Computed values

Formula	Space group	Functional	Result
MgSc2O4 (100)	Fd-3m, cubic	the study of adsorption in HSE06+D4 (starting from r2SCAN's structures)	energy change on fluorine adsorption using the HSE06 hybrid functional with Grimme's D4 dispersion 1.008 eV
Li6Hg2O	Fm-3m, cubic	r2SCAN	incompressibility 28 GPa
Na2CdSnSe4	I-42m, tetragonal	r2SCAN+rVV10	enthalpy of formation -0.83 eV per atom
ScHf3N4	Pm-3m	PBEsol	rigidity modulus 184 GPa; elastic modulus 449 GPa
Ce2Ni5C3	P4/mbm	r2SCAN	atomic volume 13.4 Å³ per atom
pseudobrookite CoTi2O5	-	r2SCAN+U+rVV10	atomic volume 11.4 Å³ per atom
TiSe2 (100)	Fd-3m, cubic	r2SCAN	r²SCAN adsorption energy E_ads of molecularly adsorbed H2 -0.11 eV
Ca3Ga3Al	C2/m, monoclinic	r2SCAN	average energy of a set of vacancies 1.34 eV
Ta5Si3B (11-20)	P63/mcm, hexagonal	r2SCAN	specific surface energy 2.48 J/m²
Ti6IrZn (312)	Pm-3, cubic	r2SCAN	WF 3.54 eV
LaBN2	R-3c	HSE06	theoretical direct band gap 3.09 eV
Ti5Si3C (21-32)	P63/mcm, hexagonal	r2SCAN	specific surface energy 2.39 J/m²